Computed values

compound	case	method	remark	energy change on moving the solute from a substitutional site in bulk IrAl to the segregation site [eV]
W_Ir at the Σ5 (310)[001] STGB of CsCl-type IrAl	solute replacing Ir at 1.3 Å from the GB plane, coverage of 1 atom per 0.85 nm²	r2SCAN meta-GGA	not checked against measurements	0.17